r²SCAN+rVV10 run on amorphous SiO2 with 4.1 OH per nm², reaction O-[C3H9Si]* + Zr(NMe2)4 → O-Zr(NMe2)3* + [C3H9Si]NMe2 (Zr(NMe2)4 = tetrakis(dimethylamido)zirconium) at a full inhibitor layer of (dimethylamino)trimethylsilane (bound by SiMe3(NMe2) + H* → SiC3H9* + C2H7N; 2.8 per nm²), less one molecule per cell,, 1.45 nm² cell (remark: not checked against measurements; one patch of a glass that a learned potential made; the slab has a lower form) finished: transition-state energy (relative to the separated reactants) = 1.39 eV, activation barrier (from the adsorbed state) = 2.16 eV, reaction energy (from the separated reactants to the adsorbed products) = 0.04 eV, reaction energy (from the separated reactants to the separated products) = -0.56 eV
optB88-vdW//r²SCAN+rVV10 run on bare Ru(0001), reaction Ta(NMe2)5 → Ta(NMe2)4* + NMe2* (Ta(NMe2)5 = pentakis(dimethylamido)tantalum) at a full inhibitor layer of aniline (bound by aniline → C6H6N* + ½ H2; 1.9 per nm²), less one molecule per cell,, 1.57 nm² cell (remark: not checked against measurements; an unconfirmed saddle) finished: transition-state energy (relative to the separated reactants) = -0.24 eV, activation barrier (from the adsorbed state) = 1.13 eV, shift of the transition-state energy by the inhibitor (inhibited less uninhibited surface, each at its best site) = 1.31 eV
r²SCAN+rVV10 run on bare W(110), reaction Hf(NMe2)4 → C8H23HfN4* + H* (by C-H scission; Hf(NMe2)4 = tetrakis(dimethylamido)hafnium) at a full inhibitor layer of 2,2,6,6-tetramethyl-3,5-heptanedione (enol) (bound by Hthd → C11H19O2* + ½ H2; 1.3 per nm²), 1.48 nm² cell (remark: not checked against measurements) finished: transition-state energy (relative to the separated reactants) = 0.21 eV, activation barrier (from the adsorbed state) = 1.14 eV, shift of the transition-state energy by the inhibitor (inhibited less uninhibited surface, each at its best site) = 3.83 eV
r²SCAN+rVV10 run on bare amorphous HfO2, reaction HfCl4 → HfCl3* + Cl*, 1.19 nm² cell (remark: this method missed its lab check on barriers; an unconfirmed saddle; one patch of a glass that a learned potential made; other bonds change too) finished: transition-state energy (relative to the separated reactants) = -3.68 eV